LDA predicts that a V_Al (q = 0) center (site 2 of 2) in In₃Al₃B₂N₈ [Cmm2, No. 35] (relative to the pure elements, supercell of 32 atoms) (remark: doubtful: it includes the strain energy of another functional's geometry) has a formation enthalpy of 8.0 eV.

r2SCAN predicts that a La_Y (q = 0) center (site 1 of 2) in LaY₃Pd₁₂ [P4/mmm, No. 123] (supercell of 32 atoms) has a density of states within about 0.4 eV of the Fermi energy of 0.374 states/eV per atom.

rev-vdW-DF2 predicts that a Sn_Ge (q = 0) center in Sn₇Ge₂Si₇ [P2, No. 3] (supercell of 32 atoms) has a density of states within about 0.4 eV of the Fermi energy of 0.063 states/eV per atom.

PET-OMat-S (machine-learned potential) gives MnAlB [C2/m] a volume of 10 Å³ per atom.

PBEsol gives an Ag_Ni center in FePt₂Ni [P4/mmm, No. 123] (sublattice concentration 1/8) a density of states within about 0.4 eV of the Fermi energy of 0.939 states/eV per atom, a spin polarisation near the Fermi level of -52.96 %, a net μ_spin per cell of 36.92 μ_B and a largest atomic spin magnetic moment of 3.204 μ_B.

PET-OMat-S (machine-learned potential) gives a V_N (q = 0) center (site 4 of 6) in TaW₂N₃ [P3m1, No. 156] (relative to the pure elements, supercell of 48 atoms) a formation enthalpy of 1.6 eV.

PBEsol gives the (112̄0) LaYS₂ surface [R3̄m, No. 166] (7.9 Å thick layer) a WF of 2.5 eV.

r2SCAN gives the (112̄0) La₄Zn₃Ga surface [R3̄m, No. 166] (5.2 Å thick layer) a WF of 2.8 eV.

MS-PBEl gives a V_Pd (q = 0) center in ZrPdIn₅ [P4/mmm, No. 123] (supercell of 28 atoms) a density of states within about 0.4 eV of the Fermi energy of 0.461 states/eV per atom.

SOGGA gives the (112̄0) K₃LaBr₆ surface [R3̄, No. 148] (4.1 Å thick layer) an IP of 5.8 eV.

HISS predicts that Pa3As4 [I-43d] has a density of states within about 0.4 eV of the Fermi energy of 0.829 states/eV per atom.

HSE06 gives a Pb_Bi center in Bi₂O₂S [C2/c, No. 15] (sublattice concentration 1/16) (remark: doubtful) a net μ_spin per cell of 1 μ_B.

SOGGA predicts that the (110) Sr₄ZnIn₃ surface [P4/mmm, No. 123] (11.1 Å thick layer) has a WF of 2.8 eV.

r2SCAN+D3(BJ)-ATM gives the (001) SrPd₄In₆ surface [I4̄2m, No. 121] (10.0 Å thick layer) a WF of 4.2 eV.

LDA predicts that Se substituting for Br in CaHSBr [P63mc] (1 in 18) has a net μ_spin per cell of 1 μ_B and a largest atomic spin magnetic moment of 0.829 μ_B.

r2SCAN+rVV10 gives a sheet of Cr₃CoTe₈ [C2/m, No. 12] (2-layer stack) a total magnetic moment per atom of 0.7 μ_B/atom.